| formula | space group | functional | DOS near EF (about ±0.4 eV) [states/eV per atom] | spin polarization around the Fermi energy [%] | maximum atom-resolved spin moment [μ_B] |
|---|---|---|---|---|---|
| Co9Pt2Mn | #164 | r2SCAN | 0.804 | -63.06 | 3.399 |